{"formula": "Si (elemental silicon)", "sg": "No. 227", "case": "Te substituting for Si at the Lomer dislocation, Burgers vector 1/2⟨110⟩, line along ⟨110⟩, glide plane (001), core structure: 5/7 ring, one defect per 15.4 Å of line", "xc": "r2SCAN", "remark": "not checked against measurements; the crystal between the cell's cores is strongly sheared", "(+1/0) transition level above the bulk valence band maximum for the defect at the dislocation core [eV]": 0.36, "+2/+1 charge-state transition energy in the bulk crystal, away from the dislocation, referenced to the bulk valence band edge [eV]": 0.42, "+1/0 charge-state transition energy in the bulk crystal, away from the dislocation, referenced to the bulk valence band edge [eV]": 0.67}
{"formula": "AlN (aluminium nitride)", "sg": "No. 186", "case": "Al-site In at a c-type TSD, Burgers vector [0001], line along [0001], lowest core structure found, one defect per 10.0 Å of line", "xc": "r2SCAN", "remark": "not checked against measurements", "(0/-1) transition level above the bulk valence band maximum for the defect at the dislocation core [eV]": 3.02, "(-1/-2) transition level above the bulk valence band maximum for the defect at the dislocation core [eV]": 3.07}